| formula | space group | case | theory | result |
|---|---|---|---|---|
| Fe₈CuNi₃ | P3̄m1 | - | GGA-PBEsol | formation energy 0.09 eV/atom |
| RbScO2 | P63/mmc | - | HSEsol | calculated smallest direct gap 5.457 eV |
| CoCu₂Al₂ | R3m | (0001) in-plane biaxial strain of +2%, no out-of-plane cell relaxation | GGA-PBE | mean distance to the nearest neighbour 2.525 Å; shortest distance from Co to its first shell of neighbours 2.451 Å; longest distance from Co to its first shell of neighbours 2.768 Å |
| RuMoN₂ | P6̄m2 | - | PET-OMat-S (machine-learned potential) | formation energy 0.14 eV/atom |
| CsAgO | I4/mmm | initialized in the I4/m phase | LAK | calculated smallest direct gap 1.805 eV |
| GeZr₂O₆ | C2 | - | GGA-PBE | mean distance from the Zr site to its 4 nearest neighbours 1.964 Å |
| TaC | F-43m | +4.5% shear strain between [001] and [110] | GGA-PBEsol | mean distance to the nearest neighbour 2.064 Å; shortest distance from C to its first shell of neighbours 2.064 Å; longest distance from C to its first shell of neighbours 2.087 Å |
| CoNiTi₂O₆ | R3 | +6.75% shear deformation between [11̄00] and [112̄0] | GGA-PBE | largest spin moment on one atom 2.536 μB; energy relative to the unstrained cell 10.19 meV/atom; shear stress 4.678 GPa |